Computed values

crystal & space group & system & functional & remark & substitution energy [eV] \\
\hline
RuMoNb$_{6}$ & I4/mmm, tetragonal & substitutional Ir impurity at the Ru site (Ir$_{Ru}$), 1/4 substitution & optB88-vdW & doubtful: it includes the strain energy of another functional's geometry & -0.50 \\
Sb$_{2}$S$_{2}$Se & C2/m, monoclinic & substitutional As impurity at the S site (As$_{S}$) (3-fold site), 1/12 substitution & r2SCAN+rVV10 & doubtful: it includes the strain energy of another functional's geometry & 1.33 \\
Ti$_{2}$CaO$_{4}$ & Cmcm, orthorhombic & substitutional Bi impurity at the Ca site (Bi$_{Ca}$), 1/6 substitution & DFT-LDA & doubtful: it includes the strain energy of another functional's geometry & 7.18 \\
ScAgZnAl & F-43m & Ga substituting for Al, 1 in 8 & vdW-DF3-opt1 & - & 0.21 \\
Ga$_{2}$Rh$_{3}$Ca & P6/mmm, hexagonal & substitutional Zn impurity at the Ga site (Zn$_{Ga}$), 1/12 substitution & HSE06 hybrid DFT & - & 1.15 \\
15R-SiC & R3m & Ir substituting for Si (site 2 of 5), 1 in 20 & DFT (PBEsol) & - & 4.57 \\
TiNaCsO$_{3}$ & Cmcm, orthorhombic & substitutional H impurity at the O site (H$_{O}$) (6-fold site), 1/18 substitution & TM & doubtful: it includes the strain energy of another functional's geometry & 5.24 \\
HfZr2C3 & I4/mmm & B substituting for C (next to 4 Hf and 2 Zr), 1 in 15 & SevenNet-0 (machine-learned potential) & - & 1.00 \\